When neutral Mn on the Ni site in Na2MnNiO4 (sodium manganese nickel oxide) in P2/m (32-atom cell) is calculated with TM, the total magnetic moment per cell is 19 Bohr magnetons and the maximum spin magnetic moment on a single atom is 2.448 Bohr magnetons.